Crystal, Symmetry, System, Functional, Remark, Result
Mg3Ag4In, R-3m, biaxially strained by +0.5% in the (0001) plane, GGA-PBEsol, -, average volume per atom 18.1 A^3/atom
Ge2Al2Se5, P-3m1, -, WC, doubtful: it includes the strain energy of another functional's geometry, formation energy from the elements -0.54 eV per atom
RuCo2MnNi4, P-4m2, -, PET-OMat-S (machine-learned potential), -, bulk modulus B_0 168 GPa
VRu2NiSi4, Pm, using the HfRu2NiSi4 cell parameters, r²SCAN, -, magnetization M 0.22 Bohr magnetons per atom